Task: estimate the r2SCAN meta-GGA result for RuAl(110)/TiN(111) CSL heterointerface (N-terminated TiN) with interstitial H (A = 1.64 nm² per solute, coincidence lattice of 13:21 surface meshes, azimuthal rotation 11.3°, TiN strained by 1.7% and -1.2%) (remark: not checked against measurements; an idealized interface, with no sites tried inside the TiN; the host has moments that may be an artifact).
Answer: bulk-to-free-surface segregation energy of an interstitial solute, bulk RuAl to TiN fracture surface (negative ⇒ segregation favoured) -1.69 eV

Task: estimate the r2SCAN meta-GGA result for interstitial H at the coincidence interface of RuAl(110) with Ti(0001) (one solute atom per 1.26 nm², matched at 10:18 surface cells, rotated by 5.3°, Ti strained by -2.2% and -4.2%) (remark: not checked against measurements; an idealized interface, with no sites tried inside the Ti; the conductor would break within itself first).
Answer: E_seg^FS, interstitial solute from bulk RuAl to the RuAl fracture surface (negative = bound) -1.12 eV